First-principles data

Task: estimate the HSE06 (relaxed in HSE06) result for O_i in a-InGaZnO4 (site relaxing to a peroxide at q = 0, with O–Ga = 1.84 Å and O–In = 2.18 Å on one O, O–Zn = 1.98 and 2.02 Å on the other) (remark: a learned potential made the glass; not checked against measurements, and a related check on crystals missed; one site in one model).
Answer: transition level below conduction band (0/-1) 0.68 eV, transition level below conduction band (-1/-2) 1.37 eV, transition level above valence band (0/-2) 1.71 eV, transition level above valence band (0/-1) 2.06 eV and transition level above valence band (-1/-2) 1.37 eV